Task: estimate the B3LYP-D4/C-PCM with no outer waters result for the aqueous [Pb(C6H4O2)(OH)]⁻ ion (distorted trigonal pyramidal, singlet, ligand bound by 2 phenolic O; ligand, in any protonation state: catecholate).
Answer: bond length Pb–O(phenolic) 2.306 Å and Pb–O(hydroxo) bond length 2.273 Å